{"compound": "Ti2InSi", "space_group": "P4/mmm", "method": "LAK", "cell volume per atom [Å3/atom]": 17.3}
{"compound": "tetragonal K2Li2SeTe", "space_group": "P4mm", "method": "GGA-PBEsol", "second-order elastic constant C13 [GPa]": 16.09, "second-order elastic constant C33 [GPa]": 36.64, "second-order elastic constant C44 [GPa]": 12.23, "Hill-averaged Poisson ratio": 0.247, "longitudinal sound speed in the polycrystalline material [km/s]": 3.696, "speed of sound (shear waves, polycrystal) [km/s]": 2.143}
{"compound": "trigonal V6Sn2O", "space_group": "P-3m1", "system": "constrained to the Ti6Sn2O lattice", "method": "PBEsol+DMFT", "maximum dynamically screened moment of a d shell in the paramagnetic state [Bohr magnetons]": 0.464, "largest instantaneous d-shell magnetic moment [Bohr magnetons]": 2.001, "quasi-particle mass in units of the bare band mass": 1.649}
{"compound": "rhombohedral Zr2TiS3Se3", "space_group": "R3", "method": "r²SCAN+rVV10", "min. optical phonon freq. at Γ (imag. as negative) [cm⁻¹]": 65.96}
{"compound": "NiCo5", "space_group": "P2/m", "method": "r²SCAN", "enthalpy of formation [eV atom⁻¹]": -0.01}
{"compound": "monoclinic Mg3Zn2STe4", "space_group": "Cm", "method": "GGA-PBEsol", "cell volume per atom [Å3/atom]": 28.8}
{"compound": "tetragonal Sr2Zn3Al4Si", "space_group": "P-4m2", "method": "GGA-PBEsol", "cell volume per atom [Å3/atom]": 20.0}
{"compound": "tetragonal BaLa2Ga3", "space_group": "P4/mmm", "method": "GGA-PBEsol", "min. optical phonon freq. at Γ (imag. as negative) [cm⁻¹]": 54.00}
{"compound": "Nb4Rh4BiSb3", "space_group": "P-43m", "method": "r²SCAN", "mean density of states in a window of roughly ±0.4 eV centred on EF [states/eV per atom]": 0.767, "degree of spin polarisation around EF [%]": 56.81, "highest Γ-point phonon frequency of the simulation cell [cm⁻¹]": 223.8, "maximum local spin moment [Bohr magnetons]": 1.008, "energy of mixing ΔE_mix (reference states: NbRhSb and NbRhBi, both in space group F-43m) [meV atom⁻¹]": -7.142}
{"compound": "Ba2BiNbO6", "space_group": "C2/m", "method": "GGA-PBEsol", "remark": "doubtful: two programs disagree under PBEsol", "static relative permittivity": 142.2}
{"compound": "monoclinic Pb6Se3S2", "space_group": "C2/m", "method": "r²SCAN+SOC", "enthalpy of formation [eV atom⁻¹]": -0.43}
{"compound": "Cs3KAu2AsP", "space_group": "Pm", "method": "GGA-PBEsol", "cell volume per atom [Å3/atom]": 32.9}
{"compound": "Ba3Sn2O7", "space_group": "Cmmm", "system": "+2% biaxial strain in the (001) plane", "method": "r²SCAN+D3(BJ)", "⟨ε∞⟩": 4.040, "zero-frequency electronic refractive index (directional average)": 2.010}
{"compound": "cubic Co2GaGe", "space_group": "Fm-3m", "method": "GGA-PBEsol", "cell volume per atom [Å3/atom]": 11.7}
{"compound": "FeGeF6", "space_group": "R-3", "method": "r²SCAN+rVV10", "maximum local spin moment [Bohr magnetons]": 3.613}
{"compound": "tetragonal NiAgPb4", "space_group": "P4/mmm", "method": "GGA-PBEsol", "min. optical phonon freq. at Γ (imag. as negative) [cm⁻¹]": 26.89}
{"compound": "M'-LuTaO4", "space_group": "P2/c", "method": "LDA (VWN)", "theoretical Eg [eV]": 4.05}
{"compound": "NaIrF6", "space_group": "R-3", "system": "+1.5% uniaxial strain along [1-100]", "method": "r²SCAN", "remark": "doubtful: the cells may be in different spin or electronic states, so their differences needn't come from the stated change", "maximum local spin moment [Bohr magnetons]": 1.065, "energy difference ΔE with respect to the unstrained lattice [meV atom⁻¹]": -10.73}
{"compound": "tetragonal Ge3Si2C", "space_group": "I-4m2", "system": "+1% equibiaxial strain in (001)", "method": "HSE", "remark": "doubtful", "theoretical Eg [eV]": 0.22}
{"compound": "MgMo2O4", "space_group": "Fd-3m", "method": "PET-MAD-S 1.6 (machine-learned potential)", "remark": "without LO-TO splitting", "highest-frequency Γ mode without LO–TO splitting [cm⁻¹]": 700}
{"compound": "Fe6InPb5", "space_group": "Imm2", "method": "r²SCAN", "cell volume per atom [Å3/atom]": 20.2}
{"compound": "rhombohedral Bi2Se3", "space_group": "R-3m", "system": "-1.5% uniaxial strain along [0001]", "method": "rVV10", "min. optical phonon freq. at Γ (imag. as negative) [cm⁻¹]": 40.57}
{"compound": "tetragonal Hg4SSe2Te", "space_group": "I-42m", "method": "Stillinger-Weber (force field)", "min. optical phonon freq. at Γ (imag. as negative) [cm⁻¹]": 59.94}
{"compound": "tetragonal Ga2SiSe", "space_group": "I-42d", "method": "r²SCAN0", "theoretical Eg [eV]": 2.57}